Computed values

At the r²SCAN+rVV10 level, Si(100)-(2×1), with one H on each dimer atom, after adsorbing 0.8 HCl per nm² (1.18 nm² cell) (remark: a rebuilt layer, which a real surface needn't reach; from a provisional projection) shows a mean Cl-Si ICOHP for added chlorine bonded to 1 Si of -6.89 eV and an average Cl–Si ICOBI of added Cl atoms coordinated to 1 Si of 0.87.